First-principles data

Crystal, Case, Theory, Remark, "Lowest principal value of the elastic dipole (positive if it expands the crystal) (charge -3, Fermi level at the valence band top) [eV]", "Middle principal value of the elastic dipole (positive if it expands the crystal) (charge -3, Fermi level at the valence band top) [eV]", "Highest principal value of the elastic dipole (positive if it expands the crystal) (charge -3, Fermi level at the valence band top) [eV]"
baddeleyite-type hafnium oxide, "Al_{Hf}-Ba_{Hf} pair, most stable configuration of each charge state", DFT-HSE06, not checked against measurements, 7.7, 15.0, 37.4